{"compound": "LaAl", "space_group": "Cmcm, No. 63", "system": "structure relaxed with r2SCAN, axes chosen so that a > b > c", "method": "PBEsol + Boltzmann transport with a constant mean free path", "remark": "not checked against measurements", "three-axis average of the transverse orbital MR at a field-mean free path product of 100 T nm [%]": 5.9, "three-axis average of the transverse orbital MR at a field-mean free path product of 1000 T nm [%]": 130, "longitudinal orbital magnetoresistance Δρ/ρ at Bℓ = 100 T nm, averaged over three axes [%]": 2.1, "longitudinal orbital magnetoresistance Δρ/ρ at Bℓ = 1000 T nm, averaged over three axes [%]": 25}
{"compound": "a free-standing (001) film of 6 cation layers cut from tetragonal (P42/nmc) Hf0.5Zr0.5O2", "system": "indexed on a 3.6 × 3.6 × 5.2 Å cell, Hf and Zr in alternate planes, with 1 H2O taken up on each face per 26 Å² cell", "method": "PBEsol on r2SCAN+rVV10 geometries", "remark": "not checked against measurements; the film left that phase as it relaxed, and what it became depends on the search", "slab energy in excess of the bulk crystal and free H2O at 0 K, divided by the total area of both surfaces [J m-2]": 0.157, "excess energy over the bulk monoclinic (P21/c) polymorph and free H2O molecules at 0 K [meV per cation]": 148.7}
{"compound": "amorphous In-Zn oxide (In:Zn = 5:1)", "system": "In atom (bonded to 6 O; 3.74 Å from the defect) at interstitial H (charge -1; as a hydroxyl; nearest metals Zn at 2.4 Å, Zn at 2.5 Å, In at 2.7 Å, In at 2.7 Å and In at 3.5 Å)", "method": "r2SCAN", "remark": "not checked against measurements; a learned potential made the glass; it may ionize in a larger cell; metals trap two of the electrons, and in HSE06 such forms are almost never as stable as charge +1; includes a lasting rearrangement of the glass; without the cell's charged background, about 0.2 eV higher per unit of positive charge; with the core hole its sign may differ", "initial-state chemical shift of the In 1s binding energy from its mean in the defect-free film [eV]": -0.36, "ΔEB(In 1s, initial state) with respect to the same site in the defect-free cell [eV]": -0.13}
{"compound": "NH3 on unpassivated, bare Cu(110)", "system": "coverage 0.93 × 10¹⁴ cm⁻², molecular state", "method": "r2SCAN+rVV10", "sum of the net atomic Bader charges over the adsorbate [e]": 0.10, "work function change upon adsorption [eV]": -0.82}